Computed values

An O atom (bonded to 1 In, 1 Ga and 1 Zn; 3.54 Å from the defect) at interstitial H (charge -1; as H on metal; nearest metals In at 1.7 Å, Zn at 2.7 Å, In at 2.7 Å, Zn at 3.9 Å and Ga at 3.9 Å) in a-InGaZnO$_{4}$ (low density, 5.53 g/cc) was studied in r2SCAN (remark: such values missed their lab check; a learned potential made the glass; usually not the lowest form at this charge; includes a lasting rearrangement of the glass), where its electric quadrupole coupling constant C_Q of the O-17 nucleus equals 4.82 MHz and its asymmetry η$_{Q}$ of the quadrupole coupling tensor equals 0.44. a short-circuited RuO$_{2}$(100)/Hf$_{0.5}$Zr$_{0.5}$O$_{2}$(001)/RuO$_{2}$(100) capacitor with a polar Pca2_1 film and O-terminated electrodes (8 cation planes thick, ordered alloy, rutile RuO2 strained to fit the film, abrupt single-domain model, polarization counted from cubic fluorite) was studied in TASK on r²SCAN+rVV10 geometries (remark: the same calculation in HSE06 missed its lab check; sensitive to spin; the film became distorted at an interface), where its electron barrier height for polarization directed away from the interface equals 4.30 eV, its Schottky barrier for electrons Φ$_{Bn}$ (P toward the contact) equals 2.55 eV, its hole Schottky barrier height with polarization pointing away from the interface equals 1.01 eV and its hole Schottky barrier height with polarization pointing toward the interface equals 2.77 eV. F⁻-induced Si–O bond scission in Si(CH$_{3}$)$_{2}$F–OSiH$_{3}$ (low-k SiCOH cluster model) in aqueous solution (3 further explicit waters, etchant at 1 mol/L, associative path) was studied in r²SCAN-D4/SMD//B3LYP-D4 (remark: this method missed its lab check), where its maximum Gibbs energy rise from the reactants or any minimum to a later transition state at 25 °C equals 64.9 kJ mol⁻¹ and its decadic logarithm of the Eyring–Polanyi rate per bond in s⁻¹ at 25 °C with etchant at 1 mol dm⁻³ equals 1.4. Cobalt diffusion by exchange with a vacancy in zirconium nitride (ZrN) (space group Fm-3m) (on N's site, paired with a vacancy of N) was studied in RPBE on r²SCAN geometries (remark: not checked against measurements), where its E$_{b}$(solute–vacancy), with E$_{b}$ > 0 for attraction equals 0.02 eV. the gas-phase dissociative electron attachment e⁻ + SiHBr3 → SiHBr2⁻ + Br was studied in CCSD(T)//ωB97X-D3(BJ) (remark: not checked against measurements), where its 0 K thermochemical limit for the reaction equals 1.28 eV. An In atom (bonded to 5 O at 2.09 to 2.23 Å) in a-InGaZnO (In:Ga:Zn = 2:1:1) (defect-free, quenched sample 7) was studied in r²SCAN with semicore states (remark: such values missed their lab check, which had only other elements; a learned potential made the glass), where its ¹¹⁵In quadrupolar coupling constant C_Q equals 204 MHz. Within r²SCAN+rVV10, the reaction HfCp(NMe2)3 → C11H22HfN3* + H* (by C-H scission; HfCp(NMe2)3 = (cyclopentadienyl)tris(dimethylamido)hafnium) at a full inhibitor layer of 1,3-dimethylimidazol-2-ylidene (bound by IMe → C5H7N2* + ½ H2; 3.4 per nm²), less one molecule per cell, on bare Cu(111) (1.48 nm² cell) (remark: not checked against measurements; a higher saddle may lie on the way; an unconfirmed saddle; the inhibitors move aside, over an unknown barrier) is found to have an energy of the transition state with respect to the separated reactants of 0.68 eV, an E$_{a}$ from the adsorbed state of 1.66 eV and a shift of the transition-state energy by the inhibitor, inhibited less uninhibited surface, each at its best site of 1.32 eV. An N atom (bonded to 3 Ga at 1.94 to 1.98 Å and 1 Al at 1.99 Å; 2.4 Å from the defect's centre; 0.7 Å into the GaN from the interface at the N face (000-1) of GaN) at interstitial H (charge -1; 2.2 Å into the GaN from the interface at the N face (000-1) of GaN) in a stack of Al$_{2}$O$_{3}$/GaN(0001) interface was studied in r²SCAN ΔSCF on HSE06 geometries (remark: atoms' shifts narrowly missed their lab check; one small model of the interface; the glass has partly ordered), where its N 1s binding energy shift with respect to the same atom without the defect equals -0.69 eV.